Simulation summary

TlNO2 (thallium nitrite) [P3121], -1.2% (0001) biaxial strain by PBEsol → calculated band gap 1.22 eV
intermetallic MnCo4In3 [R-3m], +1.5% (0001) biaxial strain by PBEsol → N(E) within ~0.2 eV of EF 0.752 states/eV per atom, electron spin polarization in an energy window around EF 12.81 %, highest spin magnetic moment among all atomic sites 3.236 Bohr magnetons, E_strain 6.045 meV per atom, avg. in-plane stress (+ = tension) 4.642 GPa
ordered EuMg0.25Zn0.75Ge [Imm2] by PBEsol → cell volume per atom 21.6 Å^3/atom
TiTa5Ge3 (titanium tantalum germanide) [R3], +0.8% (0001) biaxial strain by PET-OMat-S (machine-learned potential) → E_strain 1.394 meV per atom, avg. in-plane stress (+ = tension) 1.515 GPa